Crystal	Space group	Case	Theory	Remark	Surface energy [J/m²]
TaLaN<sub>3</sub>	P2<sub>1</sub>/c, no. 14	(100) slab	r2SCAN	perhaps lowered by a distortion	1.37
AuCsP	Cmce, no. 64	(041) slab	r2SCAN+rVV10	-	0.41
TaN	P-62m, no. 189	(10-11) slab	r2SCAN	-	2.58
AlK<sub>2</sub>F<sub>5</sub>	P4/mmm, no. 123	(111) slab	r2SCAN	-	0.37